{"formula": "elementary step Al(CH3)Cl2* → Al(CH3)Cl* + Cl* on the Al/Cu-terminated θ-CuAl2(101) surface", "xc": "rev-vdW-DF2", "remark": "this method missed its lab check", "activation energy from the adsorbed reactant [eV]": 0.08, "transition-state energy referenced to the vapour-phase reactant [eV]": -1.33}